Crystal  Symmetry  Case  Functional  Remark  Frequency below which phonons contribute 50% of κ_L [THz]  Phonon mean free path (MFP) at which cumulative κ reaches 50% of the total [nm]
4H-SiC  P63mc  W on C's site, 4H polytype, hexagonal (h) C site, charge +3, 1 unpaired electron, W relaxed off the site, like an interstitial beside a vacancy, no free-carrier scattering, 1e20 defects/cm³, 300 K, relaxation-time approximation  PBEsol (partly with r2SCAN force constants) + T-matrix and Boltzmann transport  the same calculation in r2SCAN missed its lab check on dopants that give free carriers; the defect's scattering is probably a little low; leaves out scattering by the defect's spin or reorientation; from a small supercell, whose images affect the defect strongly  2.0  560
indium arsenide InAs  -  Br atom occupying an As lattice site, charge +2, no free-carrier scattering, 1e20 defects/cm³, 300 K, relaxation-time approximation  HSE06 (partly with r2SCAN force constants) + T-matrix and Boltzmann transport  the same calculation in r2SCAN missed its lab check on dopants that give free carriers; the defect's scattering is probably a little low  0.85  470